| Formula | Symmetry | Method | ε_∞ (isotropic average) | Orientationally averaged refractive index in the long-wavelength limit |
|---|---|---|---|---|
| Ag2LiRhH6 | P-3m1, no. 164 | r2SCAN | 4.667 | 2.160 |
| Cs2Ag2SiC3 | Pmm2, no. 25 | r2SCAN | 3.779 | 1.944 |